[r2SCAN meta-GGA] α-TiCr2, Hf_Ti, on 1 of 8 sublattice sites: cell parameter a = 6.854 angstrom, doped-site bond distance d_avg, averaged over the 16 nearest neighbours = 2.893 angstrom, volumetric strain based on volume per atom = 1.351 %
[optB86b-vdW] L21 TaCo2Al (remark: doubtful): spin polarisation in the vicinity of the Fermi level = -7.51 %